Calculated properties

BaSrZnO2Br2 [Cm] | GGA-PBEsol | ΔHf: -2.2 eV per atom
antiperovskite Mg3NBi, at 20 gigapascals | HSE06 | calculated bandgap energy: 1.6 eV
wurtzite magnesium telluride, uniaxial strain ε = -3% along [11-20] | GGA-PBEsol | lowest optical phonon frequency at Γ (imaginary shown as negative): 34.10 cm^-1 | ε∞ (isotropic average): 5.616 | polarization-averaged long-wavelength refractive index: 2.370
PbSnCd2Ge2P2As2 [P1, #1] | AM05 | calculated bandgap energy: 0.0 eV
Sr3AsIBr2 [P4/mmm] | LDA | K0: 36 GPa
ordered Zn0.5Hg0.5S [P-4m2, #115] | PET-OMat-S (machine-learned potential) | average volume per atom: 23 Å³ per atom
GaRhRuSc [F-43m, #216] | PET-OMat-S (machine-learned potential) | average volume per atom: 15 Å³ per atom
C54 titanium digermanide, +0.5% equibiaxial strain in (001) | r²SCAN | mean density of states in a window of roughly ±0.2 eV centred on EF: 0.333 states/eV per atom | strain-induced change in total energy: 0.517 meV atom⁻¹ | ⟨σ∥⟩ (tension positive): 1.138 GPa
SnLu4C2P [P-6m2, #187] | r²SCAN | K0: 93 GPa
Zn2CdS3 [I-4m2, #119], +1.5% equibiaxial strain in (001) | GW (G₀W₀@PBE) | calculated bandgap energy: 2.6 eV
IrLiRb2I2Br4 [C2/m, #12] | LDA (remark: doubtful) | hole conductivity effective mass (directional harmonic mean): 2.252 m₀
HfZrGe2O8 [Cm], on the lattice of HfTiGe2O8 | r²SCAN | calculated bandgap energy: 4.7 eV
MoTaSe2Te2 [P3m1, #156], -0.8% equibiaxial strain in (0001) | r2SCAN+rVV10 (remark: without LO-TO splitting) | highest optical phonon frequency at Γ: 317 cm^-1
HfCuLiBr6 [R3, #146], sheared by +0.75% between the [1-100] and [0001] axes | PET-OMat-S+D3(BJ) (machine-learned potential) | strain-induced change in total energy: 0.031 meV atom⁻¹ | shear stress σs: 0.047 GPa
Pb2Cd2S3Te [Pm] | GGA-PBEsol | calculated bandgap energy: 0.9 eV
PdTa2 [P4/nmm, #129] | HSEsol+SOC | calculated bandgap energy: 0.0 eV
ScY2 [Cmcm, #63] | GGA-PBEsol | mean density of states in a window of roughly ±0.4 eV centred on EF: 1.688 states/eV per atom | Drude plasma energy ħω_p averaged over directions: 3.617 eV | direction-averaged ρλ: 10.87 10⁻¹⁶ Ω m²
IrCsTe2 [R-3m, #166], +2.25% [0001] uniaxial strain, lateral dimensions fixed | r2SCAN+D3(BJ)-ATM | calculated direct gap Eg,dir: 1.260 eV
Cu2CoBaO4 [P4/mmm, #123] | PBEsol+SOC | calculated bandgap energy: 0.0 eV
NiCo2Al [P4/mmm, #123] | r2SCAN-L | mean density of states in a window of roughly ±0.2 eV centred on EF: 0.837 states/eV per atom | mean Fermi velocity ⟨vF⟩: 2.152 10⁵ m/s | spin polarization near EF: -71.91 % | largest on-site spin moment: 1.482 μB
Pt8NiPd [P4/m], -1.6% biaxial strain in the (001) plane | CHGNet 0.3.0 (machine-learned potential) | lowest optical phonon frequency at Γ (imaginary shown as negative): 58.21 cm^-1
SbCu [P63/mmc, #194] | r²SCAN | mean density of states in a window of roughly ±0.2 eV centred on EF: 0.417 states/eV per atom | mean Fermi velocity ⟨vF⟩: 8.030 10⁵ m/s | Drude plasma energy ħω_p averaged over directions: 7.710 eV | ab-plane unscreened plasma frequency: 7.560 eV | c-axis Drude plasma frequency: 8.001 eV | direction-averaged ρλ: 8.548 10⁻¹⁶ Ω m²
Pt3Rh [P4/mmm, #123] | AM05 | mean density of states in a window of roughly ±0.2 eV centred on EF: 1.784 states/eV per atom | mean Fermi velocity ⟨vF⟩: 3.452 10⁵ m/s | ΔE relative to Pm-3m: 0.72 meV atom⁻¹
SnRh2Ti [Fmmm, #69] | HSE06 | average volume per atom: 15 Å³ per atom